Calculated properties

## KAlSiTeSe₃ (P1)
the study of doping limits (r2SCAN+rVV10, against HSE06's band edges) results
lowest Fermi level attainable by p-type doping, referenced to the VBM: 0.88 eV
n-type dopability limit below the conduction-band minimum (CBM): 0.78 eV
lower of the n-type and p-type doping limits: 0.78 eV

## MnPd₁₅AsS₁₅ (P1)
HSE06 results
calculated bandgap: 0.11 eV

## Y₇CmSi₈O₂₈ (P1)
r²SCAN results
cell volume per atom: 13.0 A^3/atom

## PbMn₂O₆ (P3̄1m)
r2SCAN+rVV10 results
cell volume per atom: 10.6 A^3/atom

## KLa₄AlTiTa₄O₂₀ (P1̄)
r²SCAN results
K_0: 43 GPa

## Mn₃Fe₃Si₂ (R3m)
r²SCAN results
mean energy for a set of vacant lattice sites: 0.67 eV

## Hg₂Mo₃I₇Br (P1̄)
r2SCAN+rVV10 results
cell volume per atom: 33.5 A^3/atom

## GaAl₂Sb₃(132) slab (Pmn2₁)
r2SCAN+rVV10 results
E_surf: 0.74 J/m²